Calculated properties

BaSrIn (#216), (110) surface plane, 14.4 Å thick layer
functional: MACE-MPA-0 (machine-learned potential)
surface energy σ: 0.31 J/m^2

Ag3AsO4 (#218), Mn_Ag, 1/12 substitution
functional: r²SCAN+rVV10
density of states N(E) averaged over approximately EF ± 0.4 eV: 0.051 states/eV per atom
spin polarisation near the Fermi level: -0.90 %
total magnetization of the cell: 4.996 Bohr magnetons
largest single-site spin moment (m_max): 4.245 Bohr magnetons

Fe7Ga (#139), V_Fe^{0} (site 3 of 3), 32-atom simulation cell
functional: r²SCAN
density of states N(E) averaged over approximately EF ± 0.4 eV: 0.592 states/eV per atom
spin polarisation near the Fermi level: -44.87 %
total magnetization of the cell: 69.54 Bohr magnetons
largest single-site spin moment (m_max): 2.839 Bohr magnetons

ZrTiGe2O8 (#35), (100) surface plane, 9.6 Å thick layer
functional: LDA
CBM depth below vacuum: 6.54 eV

TaPd3 (P21/m), Ni substituting for Pd (site 4 of 4), 1 in 24
functional: HSE06
density of states N(E) averaged over approximately EF ± 0.4 eV: 0.324 states/eV per atom

Hf5TiN5 (#12), (100) surface plane, 9.4 Å thick layer
functional: PBEsol
workfunction: 3.38 eV

Pt2PTe3 (P-3m1)
functional: PBEsol
average volume per atom: 22.5 Å³ per atom

HgI2, freestanding sheet
functional: r²SCAN
lattice constant a: 8.939 Å
thickness t measured between outermost atomic centres: 6.615 Å

NbV4In (#216), Vac_In^{0}, pure-element reservoirs, 24-atom supercell
functional: r²SCAN
ΔEf: 4.59 eV

MnCoSn4 (#12), Fe_Co, 1/4 substitution
functional: PBEsol+DMFT
largest long-lived d-shell local moment in the paramagnetic state: 3.489 Bohr magnetons
largest instantaneous d-electron local moment: 3.631 Bohr magnetons

V3W3Mo (P-1)
functional: r²SCAN
average volume per atom: 14.7 Å³ per atom

ScPdP (P31m), neutral Sc-on-Pd antisite, 27-atom cell, from the pure elements
functional: HSE06
remark: doubtful: it includes the strain energy of another functional's geometry
ΔEf: 1.35 eV

ZrIrPdAl (#216), (110) surface plane, 4.5 Å thick layer
functional: r²SCAN+rVV10
density of states N(E) averaged over approximately EF ± 0.2 eV: 0.698 states/eV per atom

TiNb2CN2 (#139), (110) surface plane, 8.7 Å thick layer
functional: PBEsol
surface energy σ: 1.62 J/m^2

WC-type RuB, Pb_Ru, 1/18 substitution
functional: optB86b-vdW
remark: doubtful: it includes the strain energy of another functional's geometry
substitutional energy: 6.09 eV

Ba4TiSn3S12 (I4mm)
functional: SevenNet-l3i5 (machine-learned potential)
average volume per atom: 27.5 Å³ per atom

YCuSe2 (#156)
functional: r²SCAN
formation energy: -1.44 eV atom⁻¹

Fe4Ir3Ni (#12)
functional: PBEsol
remark: not the ground state
density of states N(E) averaged over approximately EF ± 0.4 eV: 1.249 states/eV per atom
spin polarisation near the Fermi level: 11.51 %
largest single-site spin moment (m_max): 2.155 Bohr magnetons

TaNb8 (#139), (100) surface plane, 4.9 Å thick layer
functional: HSE06
remark: doubtful
density of states N(E) averaged over approximately EF ± 0.2 eV: 0.609 states/eV per atom

LaZrPd2Sb2 (#164)
functional: HSE06
remark: doubtful: it includes the strain energy of another functional's geometry
formation energy: -1.15 eV atom⁻¹

Sc3Co2Si4 (#12)
functional: HSE06
remark: doubtful: it includes the strain energy of another functional's geometry
formation energy: -0.72 eV atom⁻¹

CrIr4 (#87), (001) surface plane, 5.7 Å thick layer
functional: r²SCAN+rVV10
density of states N(E) averaged over approximately EF ± 0.2 eV: 0.999 states/eV per atom
spin polarisation near the Fermi level: 15.58 %
largest single-site spin moment (m_max): 3.433 Bohr magnetons

Mg6RhPt (#12), Mg_Rh^{0}, pure-element reservoirs, 32-atom supercell
functional: WC
remark: doubtful: it includes the strain energy of another functional's geometry
ΔEf: 1.10 eV

TaVSi (P-62m), neutral V-on-Si antisite (9-fold site), 27-atom cell, from the pure elements
functional: PBEsol
ΔEf: 2.45 eV